First-principles data

formula	case	method	remark	quadrupole coupling C_Q of ¹⁷O [MHz]
amorphous InGaZnO4 quenched at 270 K/ps	O atom (bonded to 1 In and 2 Ga at 1.87 to 2.09 Å), quenched sample no. 4, free of defects	r²SCAN with semicore states	such values missed their lab check; a learned potential made the glass	5.00